DFT results

Sc2TeO6 (space group P321), (30-32) surface by DFT-r2SCAN → surface energy σ 1.4 J m-2